First-principles data

## Ru(0001) with a quarter monolayer of atomic oxygen adsorbed at hcp hollows in a (2×2) arrangement, Cl atom (in ClHSi; bonded to Si, and to Ru of the surface) of reacted SiH2Cl2 (split into ClHSi (on O and Ru), H (on Ru) and Cl (on Ru)), coverage 0.99 per nm²
r2SCAN ΔSCF on r2SCAN+rVV10 geometries results
remark: not checked against measurements; other products may be lower
core-level Cl 2p3/2 binding-energy shift (relative to Cl bonded to Si in gaseous SiH2Cl2, after adding the adsorbate-free surface's work function): -2.41 eV
initial-state part of the Cl 2p3/2 shift (relative to Cl bonded to Si in gaseous SiH2Cl2, after adding the adsorbate-free surface's work function): 0.62 eV
final-state (screening) part of the Cl 2p3/2 shift (relative to Cl bonded to Si in gaseous SiH2Cl2, after adding the adsorbate-free surface's work function): -3.03 eV

## clean m-HfO2(-111), Cl atom (bonded to Hf of the surface) of reacted HCl (split into Cl (on Hf) and H (on O)), coverage 0.76 per nm²
r2SCAN ΔSCF on r2SCAN+rVV10 geometries results
remark: not checked against measurements; other products may be lower
core-level Cl 2p3/2 binding-energy shift (relative to Cl bonded to H in gaseous HCl): -3.98 eV
initial-state part of the Cl 2p3/2 shift (relative to Cl bonded to H in gaseous HCl): -1.28 eV
final-state (screening) part of the Cl 2p3/2 shift (relative to Cl bonded to H in gaseous HCl): -2.70 eV